[r²SCAN+rVV10] silicon oxycarbide (amorphous, 9 at% C, 0 at% H, model formula Si42C10O64), reaction Si-C + HCl → Si-Cl + H-C of one molecule with one Si-C bond, at the bond giving the lowest saddle point located (remark: barely checked against measurements; the glass is a bond-switching model; probably about 0.2 eV too low, to judge by coupled cluster on molecules): activation energy relative to the molecule's lowest-energy state next to the bond = 1.45 eV
[HSE06 on r²SCAN geometries] amorphous In-Ga mixed oxide with a molar In-to-Ga ratio of 1:5, O atom (bonded to 3 Ga at 1.85 to 2.02 Å), sample 8, generated by quenching, no defect introduced (remark: such values missed their lab check; a learned potential made the glass): ¹⁷O C_Q = 7.10 MHz
[HSE06 ΔSCF on r²SCAN+rVV10 geometries] (101) surface of α-cristobalite SiO2 with a single-silanol density of 4.9 nm⁻², Sb atom (in I2Sb; bonded to 2 I, and to O of the surface) of the adsorbed product of the step O-H* + SbI3 → O-SbI2* + HI, coverage 0.61 × 10¹⁴ cm⁻² (remark: not checked against measurements; the product may have lower forms; less sure, as electrons probably drifted into a level that the hole pulls down): Sb 3d5/2 core-level shift with respect to Sb bound to 3 I atoms in gaseous SbI3 = -0.31 eV
[HSE06 on r²SCAN geometries] α-Ga2O3 (R-3c) containing 2.6×10²¹ cm⁻³ substitutional Nb on Ga sites (6.25% site fraction), periodic dopants in charge state q = 0, undoped lattice parameters from r2SCAN, w/o SOC (remark: not checked against measurements): mean energy of the second-lowest minority-spin niobium d level in the conduction band above the valence band maximum = 7.72 eV, second-lowest minority-spin Nb d conduction-band level, bottom above the VBM = 7.51 eV, upper limit of the second-lowest minority-spin niobium d level inside the conduction band, above the VBM = 8.02 eV, occupation of the second-lowest minority-spin Nb d level in the CB = 0.0 %, Nb-projected weight of the second-lowest minority-spin Nb d level in the conduction band = 59 %
[rev-vdW-DF2] CH3CH(ads) → CH3C(ads) + H(ads) on Al-terminated Ni2Al3(10-11) (remark: not checked against measurements): ΔE_rxn (species adsorbed separately) = -0.39 eV
[HSE06 ΔSCF on r²SCAN+rVV10 geometries] amorphous Al2O3 with 7.2 OH per nm², C atom (bonded to 2 H, C and Si) of intact adsorbed (3-aminopropyl)triethoxysilane, coverage 0.45 per nm² (remark: not checked against measurements; one small patch, and a learned potential made the glass; the surface is metastable, as it has a lower form): core-level C 1s binding-energy shift (relative to C bonded to 2 H, C and Si in gaseous APTES) = 0.07 eV
[HISS] interstitial oxygen near the interface between amorphous HfO2 and the underlying amorphous In2O3, 1.7 Å into the amorphous HfO2 from interface 2, bonded to 2 In + 1 O at charge +2, bonded to 2 Hf + 1 In at charge -2 (remark: one site in one model; includes a wider rearrangement of the stack; the defect moves or rebonds away from this site; not converged with the cell's size; the same calculation in HSE06 missed its lab check): effective Hubbard correlation energy U of the defect at charge -1 = -0.89 eV
[DFT-PBEsol] (2×2)-O/Ru(0001), 0.25 ML in hcp hollow sites, band of the bend of CH bonded to two C and Ru (mixed with the C-C stretch of CH bonded to two C and Ru; the 4th highest in wavenumber of 7 such; 6 modes per cell) at the reacting site after the step RuCp2 → Ru(C5H5)* + C5H5*, slab model with a cell area of 1.0 nm² (remark: not checked against measurements; the product may have lower forms): IR intensity per cell with the field normal to the surface = 2.8 km/mol
[DFT-PBEsol] perovskite CaTiO3 with 1 K on the Ca site and 1 Nb on the Ti site in 8 formula units, one special quasirandom structure, stress-free geometry, space group P1, pseudocubic a ≤ b ≤ c, mechanically clamped single domain at 0 K (remark: the same calculation in r2SCAN+rVV10 missed its lab check; the perovskite cell's tilts and polarity may come from its cation order; the cell is polar, so this may be a frozen ferroelectric's response; r2SCAN+rVV10 overestimates undoped CaTiO3's permittivity): smallest principal component of the static permittivity tensor = 88.9, median eigenvalue of the static permittivity tensor ε_s = 190, largest principal static dielectric constant = 235
[DFT-HSE06] 4H-carborundum in P6_3mc, no. 186, complex of a substitutional S impurity at the C site and a substitutional S impurity at the C site, 4H polytype, charge +1, spin 1/2, on the hexagonal site of C and the quasi-cubic site of C, about Cs symmetry, nucleus: Si with 3 C at 1.84 to 1.86 Å and 1 S at 2.29 Å, with the most spin (remark: the isotropic part lacks core polarization): ²⁹Si principal hyperfine coupling constant (smallest in magnitude) = -49.2 MHz, ²⁹Si principal hyperfine coupling constant (intermediate in magnitude) = -49.2 MHz, ²⁹Si A-tensor eigenvalue of greatest magnitude = -143 MHz
[DFT-HSE06] rock-salt magnesium monoxide, complex of a substitutional Sc impurity at the Mg site and an O vacancy defect, charge 0, spin 1/2, about C2v symmetry, nucleus: O with 5 Mg at 2.03 to 2.14 Å and 1 Sc at 2.21 Å, 2.21 Å from the atom with the most spin, mean of 2 alike: isotropic ¹⁷O hyperfine constant A_iso = -7.73 MHz, ¹⁷O anisotropic hfi parameter (A∥ − a)/2 = -5.59 MHz, ¹⁷O NQCC = -0.74 MHz, nuclear quadrupole coupling asymmetry η = 0.30, spin density integrated over the atom's Voronoi cell = 0.045 electrons, s-orbital spin population in the atom's PAW sphere = 0.001 electrons
[r²SCAN+rVV10] amorphous LaAlO3 network, reaction Al-O + H2 → Al-H + H-O of one molecule with one Al-O bond, one representative site: d(Al–O) = 1.81 Å, attacked Al neighbors 5 O, leaving O neighbors 2 Al + 1 La, ∠Al–O–X = 114°, 125° from this bond (remark: a learned potential made the glass; other bonds change too): ZPVE contribution to the reactant-complex energy (w.r.t. the infinitely separated molecule and glass) = 0.22 eV
[rev-vdW-DF2] CoCl2 adsorbed on Al/Co-terminated CoAl(110) precovered with 3.3 CH3CH(CH2)CH3 per nm², 0.91 nm² cell (remark: this method missed its lab check on clean surfaces; it may split as it lands): coverage-induced change in adsorption energy from the clean surface (positive if weaker) = 0.04 eV
[harmonic transition-state theory on r²SCAN+rVV10//rev-vdW-DF2] reaction MoCp(CO)2(NO)* → Mo(CO)2(NO)* + (Cp)* on Mo(321) precovered with 10.8 NH per nm², periodic surface cell of 1.67 square nanometres (remark: the same calculation in rev-vdW-DF2 missed its lab check on clean surfaces' barriers; the surface itself rearranges; an adsorbed state may be short-lived; it may split as it lands; the barrier may be far too high, as the path may not begin at the reactant's lowest pose; only an estimate, as no saddle converged; may be too fast, as any rise to the separated fragments isn't counted): log10 k_f(200 °C) in s⁻¹ = -5.1, log10 k_f(300 °C) in s⁻¹ = -2.1, log10 k_f(400 °C) in s⁻¹ = 0.1
[r²SCAN ΔSCF on r²SCAN+rVV10 geometries] bare Cu2O(111), O atom (in C4H10AlO; bonded to C and Al) of reacted AlMe2(OiPr) (split into C4H10AlO (on Cu and O) and CH3 (on O)), coverage 0.81 per nm² (remark: its lab check passed, but had no case like this; another termination may be more stable; the surface is metastable, as it has a lower form; includes a rearrangement of the slab; other products may be lower): E_B(O 1s) (adsorbate-free surface E_vac = 0, calibrated to one experimental line) = 536.15 eV, O 1s relative binding energy (substrate line set to zero) = 0.41 eV, initial-state contribution to the O 1s core-level shift relative to the substrate peak = -1.44 eV, screening component of the substrate-referenced oxygen 1s binding-energy shift = 1.85 eV
[r²SCAN ΔSCF on r²SCAN+rVV10 geometries] clean (0001) surface of hexagonal La2O3, surface O atom (bonded to 2 La, and to Mo of the adsorbate; 1.0 Å above the adsorbate-free surface's top heavy atom) beside intact adsorbed MoF6, coverage 0.83 × 10¹⁴ cm⁻² (remark: its lab check passed, but had no case like this; partly dissociated, with a bond stretched by over 18%; at best metastable, as a reacted form is lower; a bond of the surface opens; a little less sure, as it converged slowly): E_B(O 1s) (adsorbate-free surface E_vac = 0, calibrated to one experimental line) = 536.12 eV
[LAK on r²SCAN geometries] amorphous In-Ga-Zn-O (In:Ga:Zn = 3:2:1), Ga atom (neighbours O at 1.83, 1.86 and 1.89 Å; H at 1.63 Å; nearest metal Zn at 3.22 Å; 1.63 Å from the defect) at an O vacancy holding one H (charge -1; as H on metal; the missing O was bonded to 1 In, 1 Ga and 1 Zn; nearest metals Zn at 1.9 Å, Ga at 1.9 Å, In at 2.2 Å, Ga at 3.2 Å and In at 3.7 Å) (remark: such values missed their lab check; a learned potential made the glass; metals trap two of the electrons, and in HSE06 such forms are almost never as stable as charge +1): ⁷¹Ga quadrupole coupling C_Q (eQV_zz/h) = 19.9 MHz, asymmetry parameter of the nuclear quadrupole interaction = 0.60
[HSE06 on r²SCAN geometries] amorphous Ga-Zn mixed oxide with a molar Ga-to-Zn ratio of 1:1, O atom (bonded to 1 Ga and 2 Zn; 3.28 Å from the defect) at interstitial H (charge -1; as a hydroxyl; nearest metals Zn at 2.5 Å, Ga at 2.5 Å, Zn at 2.5 Å, Ga at 2.6 Å and Ga at 3.0 Å) (remark: such values missed their lab check; a learned potential made the glass; metals trap two of the electrons; includes a lasting rearrangement of the glass): ¹⁷O C_Q = 5.25 MHz
[HSE06 + transition-state theory with r²SCAN prefactors] V_O+2H complex in a-InGaO (In:Ga = 1:2), averaged over sites (remark: a learned potential made the glass; not checked against measurements; only 4 of 8 sites gave a value; a larger cell would probably lower r2SCAN's barrier at some sites): log10 hop frequency per second over the lowest barrier taking two H bonded to metals to H2, charge 0, 100 °C = -7.7, log10 hop frequency per second over the lowest barrier taking two H bonded to metals to H2, charge 0, 250 °C = -1.6, log10 hop frequency per second over the lowest barrier taking two H bonded to metals to H2, charge 0, 400 °C = 1.8
[G0W0@ωB97X-D3(BJ)//ωB97X-D3(BJ)] gaseous Si(NH2)4, name: tetraaminosilane: ionization energy of occupied level 7, counted from the highest, degenerate levels grouped = 16.7 eV, ionization energy of occupied level 8, counted from the highest, degenerate levels grouped = 17.7 eV
[optB88-vdW//rev-vdW-DF2] *SiH3OC(CF3)(CHC(CF3)(O)) dissociation to *hfac + *SiH3 on Ir(111), hfac: hexafluoroacetylacetonate (remark: the same calculation in rev-vdW-DF2 missed its lab check; the path may rise further; it probably has a faster way to split; only an estimate, as no saddle converged; further bonds break past the saddle): energy barrier for the surface reaction from the adsorbed initial state = 0.12 eV, transition-state energy relative to the gas-phase reactant = -0.20 eV
[DFT-r2SCAN] zirconium trialuminide (ZrAl3) in I4/mmm, no. 139, D0₂₃ type, tensile loading in the [100] direction under uniaxial stress: lateral strain normal to both the tensile axis and [010] at 1% elongation = -0.1 %, lateral strain normal to both the tensile axis and [010] at 2.5% elongation = -0.3 %, lateral strain normal to both the tensile axis and [010] at 5% elongation = -0.6 %, lateral strain normal to both the tensile axis and [010] at 7.5% elongation = -0.8 %, lateral strain normal to both the tensile axis and [010] at 10% elongation = -1.0 %
[HSE06 on r²SCAN geometries] amorphous In-Zn mixed oxide with a molar In-to-Zn ratio of 1:2, Zn atom (bonded to 4 O at 1.95 to 1.99 Å) (the lower in coupling of 2 such), sample 7, generated by quenching, no defect introduced (remark: such values missed their lab check; a learned potential made the glass): C_Q(⁶⁷Zn) = -10.6 MHz
[PBEsol (partly with r²SCAN force constants) + T-matrix] IGZO (ZnInGaO4) in R3m, no. 160, substitutional Au impurity at the In site, ordered host, defect in charge state +2 (remark: not checked against measurements; the defect's scattering is probably a little low; a charged defect's resonance can depend on the cell's size; the change in the bonds probably reaches beyond the atoms calculated; the real, disordered material conducts heat much less well): frequency of the lowest phonon-scattering resonance, sharp or broad, determined from scattering phase shifts = 2.4 THz
[detailed balance with unit sticking on rev-vdW-DF2] CH3CH(CH3)NC(CH3)NC(CH3)CH3 adsorbed on Al-terminated NiAl(100) (remark: this method missed its lab check on binding energies): common logarithm of the desorption rate coefficient k_des in s⁻¹ at 200 °C = -16.9, common logarithm of the desorption rate coefficient k_des in s⁻¹ at 300 °C = -10.5, common logarithm of the desorption rate coefficient k_des in s⁻¹ at 400 °C = -5.9
[r²SCAN+rVV10] initially bare NbN(100), after replacing 10.3 N per nm² by 3 F each, 0.78 nm² cell (remark: a rebuilt layer, which a real surface needn't reach; from a provisional projection; the slab may be too thin): average F–Nb ICOHP of added F bonded to 2 Nb = -3.43 eV, ICOBI-derived mean bond order of F–Nb bonds formed by added F having 2 Nb in the first coordination shell = 0.38
[binary-encounter-Bethe (BEB) theory on Hartree-Fock orbitals with an ωB97M-V threshold] gaseous Hf(NH2), name: amidohafnium (remark: not checked against measurements; its ionization threshold is unsure): Maxwellian-averaged ionization rate coefficient at an electron temperature of 2 eV = 2.8e-15 m³/s, Maxwellian-averaged ionization rate coefficient at an electron temperature of 3 eV = 1.1e-14 m³/s, Maxwellian-averaged ionization rate coefficient at an electron temperature of 5 eV = 3.8e-14 m³/s
[r²SCAN+rVV10] isolated Ni adatom on the clean p(2×2) buckled-dimer Si(100) surface (remark: this method missed its lab check on metal adatoms; probably depends on the cell's size; one such structure, met by chance): adsorption energy relative to the gas-phase atom after incorporation into or restructuring of the surface = -5.347 eV
[optB88-vdW//rev-vdW-DF2] reaction H2* → 2 H* on Al-terminated θ-CuAl2(001) precovered with 4.8 N(CH3)2 per nm², periodic surface cell of 1.46 square nanometres (remark: the same calculation in rev-vdW-DF2 missed its lab check on clean surfaces' barriers; the surface itself rearranges; the search may have missed a lower arrangement of the layer): energy barrier for the surface reaction from the adsorbed initial state = 0.96 eV, reverse barrier referenced to the products adsorbed separately = 1.03 eV, transition-state energy relative to the gas-phase reactant = 0.89 eV, change in transition-state energy from the clean surface, with both energies relative to the gas = 0.27 eV
[HSE06 on r²SCAN geometries] amorphous In-Ga-Zn-O (In:Ga:Zn = 4:1:1), O atom (bonded to 2 In, 1 Ga and 1 Zn at 1.86 to 2.39 Å), sample 7, generated by quenching, no defect introduced (remark: such values missed their lab check; a learned potential made the glass): ¹⁷O C_Q = 3.69 MHz
[HSE06 on r²SCAN geometries] CdTe (F-43m) with Al on 6.25% of the Cd sites (9.0×10²⁰ cm⁻³), periodic array of neutral dopants, at the undoped r2SCAN+rVV10 lattice, no spin-orbit coupling (remark: not checked against measurements): number of conduction-band electrons per donor = 1, theoretical undoped band-gap energy E_g0 = 1.541 eV
[optB88-vdW//rev-vdW-DF2] reaction Si2H6* → 2 SiH3* on Co/Si-terminated CoSi(100) precovered with 1.9 (Cp) per nm², periodic surface cell of 1.56 square nanometres (remark: the same calculation in rev-vdW-DF2 missed its lab check on clean surfaces' barriers; the clean surface's value is doubtful; the clean surface's cell may differ in width): change in transition-state energy from the clean surface, with both energies relative to the gas = -0.03 eV